Simulation summary

Q: What does ωB97M-V//ωB97X-D3(BJ) give for the gas-phase DEA reaction IrF(CO) + e⁻ → Ir(CO)⁻ + F (remark: not checked against measurements; unsure, as CCSD(T) disagrees; includes a large, rough spin-orbit shift)?
A: The thermochemical threshold at 0 K is 3.35 eV.

Task: estimate the RPBE//rev-vdW-DF2 result for the reaction Zr(N(CH3)2)2(Cp)* → Zr(N(CH3)2)(Cp)* + N(CH3)2* on Si-terminated ZrSi2(021) (axes c < a < b) (remark: this method puts whole depositions too far uphill).
Answer: reaction energy at infinite separation of the adsorbed species -0.95 eV

Task: estimate the r2SCAN+rVV10 result for an unsupported 8-cation-layer HfO2 (100) slab cleaved from the tetragonal P42/nmc phase (indexing cell 3.6 Å × 3.6 Å × 5.2 Å, O-to-NH substitution density of 1 per 37 Å² per side) (remark: not checked against measurements; the film left that phase as it relaxed, and what it became depends on the search).
Answer: layer-averaged cation Bader charge (cation layer 1 from the surface, mean of top and bottom) 2.58 e, layer-averaged cation Bader charge (cation layer 2 from the surface, mean of top and bottom) 2.61 e, layer-averaged cation Bader charge (cation layer 3 from the surface, mean of top and bottom) 2.64 e and layer-averaged cation Bader charge (cation layer 4 from the surface, mean of top and bottom) 2.65 e

Q: What does transition-state theory on rev-vdW-DF2//r2SCAN+rVV10 (no better than guessing on published processes) give for the initial uptake of MoCl5 after the inhibitor (dimethylamino)trimethylsilane (100 Pa; a full layer wherever it stays) on bare Mo(110) versus amorphous Si3N4 with 4.3 NH2 and 4.3 NH per nm² (precursor at 10 Pa) (remark: this method missed its lab check on sticking probabilities; first steps on ideal surfaces, not a film's selectivity; one patch of a glass that a learned potential made; the limits are for a further step that takes 1 s or no time; the slab has a lower form; this approach missed its lab check on selectivity; uptake on Mo(110) may be too high; uptake on Si3N4 may be too high)?
A: The lower limit of log10 of the uptake-rate ratio Mo(110)/Si3N4 at 550 °C is 0.4 and the upper limit of the common logarithm of the uptake rate on Mo(110) divided by that on Si3N4, 550 °C is 1.4.

Q: What does r2SCAN+rVV10 give for Ti(OiPr)4 adsorbed on bare Mo(110) (intact molecule, surface coverage 0.65 nm^-2)?
A: The Q_Bader(adsorbate), net is -0.69 e and the adsorption-induced work function change is -1.64 eV.

Task: estimate the LC-ωPBE-D3(BJ)/SMD//B3LYP-D4 with no outer waters and a literature proton hydration energy result for the aqueous equilibrium [ZrF2(OH)2(H2O)2] ⇌ [ZrF2(OH)3(H2O)]⁻ + H⁺ (remark: the same calculation in ωB97M-V/SMD missed its lab check; the method's mean absolute error on like measurements is 4.1 log units).
Answer: acid dissociation constant (pKa) at 25 °C 9.7

Task: estimate the DFT-r2SCAN result for H at an interstitial site in amorphous Ga-Zn oxide (Ga:Zn = 5:1 at. ratio) (174-atom cell, configuration 4, Fermi energy at the conduction band edge, ½H2 reference) (remark: a learned potential made the glass; the activation energy is too high, to judge by measurements).
Answer: combined formation (lowest) and long-range migration energy, E_f + Eb, in the +1 charge state 0.91 eV

Q: What does PBE0-D3(BJ) give for the gas-phase reaction MgCp2(NHMe2) → MgCp2 + HNMe2 (remark: not checked against measurements)?
A: The ΔH_diss(298 K) of the bond is 54.3 kJ mol⁻¹ and the ΔS_rxn at 298 K and 1 bar is 152 J/(mol K).

Q: What does PBE0-D3(BJ)//ωB97X-D3(BJ) give for the gas-phase dissociative electron attachment e⁻ + MoCp2Me2 → MoCp2Me⁻ + CH3 (remark: not checked against measurements)?
A: The thermochemical threshold at 0 K is 1.12 eV.

Q: What does LAK on r2SCAN geometries give for a Ga atom (bonded to 4 O; to 5 O without the defect; 2.23 Å from the defect) at interstitial H (charge +1; as a hydroxyl; nearest metals Ga at 2.2 Å, Ga at 2.3 Å, Ga at 2.6 Å, Ga at 2.9 Å and Ga at 2.9 Å) in amorphous-phase Ga2O3 (remark: such values missed their lab check; a learned potential made the glass; includes a lasting rearrangement of the glass)?
A: The ⁷¹Ga NMR quadrupolar coupling parameter C_Q is -20.0 MHz.

Q: What does LAK on r2SCAN geometries give for an O atom (bonded to 1 In and 2 Ga; 3.04 Å from the defect) at interstitial H (charge -1; as a hydroxyl; nearest metals Zn at 2.5 Å, Ga at 2.8 Å, In at 2.9 Å, Zn at 3.0 Å and Ga at 3.1 Å) in amorphous InGaZnO4 (cooled at 270 K/ps) (remark: such values missed their lab check; a learned potential made the glass; metals trap two of the electrons, and in HSE06 such forms are almost never as stable as charge +1; includes a lasting rearrangement of the glass)?
A: The C_Q(¹⁷O) is 4.84 MHz.

Q: What does scalar-relativistic LDA give for an isolated system of one neutral copper atom and one neutral arsenic atom (most stable electronic state found within the spin-unrestricted approach) (remark: unlike r2SCAN's)?
A: The number of unpaired electrons (nα − nβ) at r = 0.45 Å is 2.